Computed values

According to HSE06, tetragonal PrBi₂O₄Br (P4/mmm) (remark: 4f levels left out) has a calculated direct gap Eg^dir of 2.81 eV, a calculated SOC-corrected band gap of 1.93 eV and a calculated Eg^dir (with SOC) of 2.67 eV.
According to r²SCAN+rVV10, C15H9BrCl2O (P21) has an E above hull of 240 meV atom⁻¹, an atomisation energy per atom of 5.17 eV/atom and a mass per unit volume of 1.79 g/cm³.
According to r2SCAN, tetragonal Na₂NiH₅ (P4/mmm) has a reflectance (λ = 450 nm) of 33 %, a reflectance (λ = 550 nm) of 34 %, a reflectance (λ = 633 nm) of 36 % and a reflectance (λ = 650 nm) of 36 %.
At the HSE06 level, orthorhombic BaAu₄Si (Cmcm) shows a calculated band gap of 0.00 eV.